Computed values

Formula  Symmetry  System  Method  Result
orthorhombic WHfV2S8  No. 25  constrained to the V2TiWS8 lattice  LDA  density of states within about 0.4 eV of the Fermi energy 0.546 states/eV per atom; degree of spin polarisation around E_F 5.57 %; maximum local spin moment 0.520 Bohr magnetons
monoclinic SnGe5SiC  No. 6  -  r2SCAN  density of states within about 0.4 eV of the Fermi energy 0.074 states/eV per atom
orthorhombic SnGa2Mn6Si3  No. 65  -  PBEsol+SOC  density of states within about 0.4 eV of the Fermi energy 0.822 states/eV per atom; maximum local spin moment 1.799 Bohr magnetons; largest magnitude of the atomic orbital moment μ_L 0.027 Bohr magnetons
TaNb2C3  P4/nmm  -  LDA  density of states within about 0.4 eV of the Fermi energy 0.340 states/eV per atom
Nb4Pd  Fmmm  -  r2SCAN  density of states within about 0.4 eV of the Fermi energy 0.993 states/eV per atom
orthorhombic PbCdGeO4  No. 26  under biaxial strain of -0.8% in the (100) plane  PBEsol  density of states within about 0.4 eV of the Fermi energy 0.139 states/eV per atom; strain-induced change in total energy 0.613 meV atom⁻¹; mean in-plane stress (negative in compression) -0.839 GPa
Ta3NbTe8  R-3m  -  r2SCAN+D3(BJ)  density of states within about 0.4 eV of the Fermi energy 0.558 states/eV per atom
monoclinic TaHf2N3  No. 12  -  PBEsol  density of states within about 0.4 eV of the Fermi energy 0.329 states/eV per atom